Simulation summary

When a surface Al atom (bonded to 5 O, and to Cl of the adsorbate; 0.2 Å below the adsorbate-free surface's top heavy atom; one of 2 alike) beside intact adsorbed HfCl4 on clean α-Al<sub>2</sub>O<sub>3</sub>(1-102) (surface concentration Γ = 0.82 nm⁻²) is calculated with HSE06 ΔSCF on r²SCAN+rVV10 geometries (remark: its lab check passed, but had no case like this; its calibration, in a metal, may not carry over), the Al 2p3/2 BE (vs. E<sub>vac</sub> of the adsorbate-free surface, one-point calibration to experiment) is 79.14 eV.

We ran r²SCAN ΔSCF on r²SCAN+rVV10 geometries on a surface Al atom (bonded to 9 Al, and to Cu of the adsorbate; 0.1 Å below the adsorbate-free surface's top heavy atom; one of 3 alike) beside the adsorbed product of the step Cu(acac)2 → Cu(acac)* + acac* on bare Al(111) slab (surface concentration Γ = 0.91 nm⁻²) (remark: its lab check passed, but had no case like this; the product may have lower forms) and found that its Al 2p3/2 BE (vs. E<sub>F</sub>, one-point calibration to experiment) is 72.43 eV, its Al 2p3/2 binding energy shift relative to the substrate peak is -0.22 eV, its Al 2p3/2 BE shift from the substrate line (initial-state part only) is -0.19 eV and its Al 2p3/2 XPS shift due to final-state effects, measured from the substrate's own peak is -0.03 eV.